When a Cu atom occupying a Ba lattice site (Cu_{Ba}) in rhombohedral BaTiO3 is calculated with DD-RSH-CAM, the d_NN(Cu–O) at q = +1 is 1.86 Å, the off-center displacement of Cu (charge state +1) is 1.48 Å, the d_NN(Cu–O) at q = 0 is 1.96 Å, the off-center displacement of Cu (charge state 0) is 1.37 Å, the d_NN(Cu–O) at q = -1 is 2.18 Å and the off-center displacement of Cu (charge state -1) is 0.76 Å. We ran HSE06 on a Cu atom occupying a Ti lattice site (Cu_{Ti}) in Pb2ZrTiO6 (R3m, rhombohedral) (remark: this charge state isn't settled) and found that its d_NN(Cu–O) at q = -3 is 1.84 Å and its off-center displacement of Cu (charge state -3) is 0.91 Å.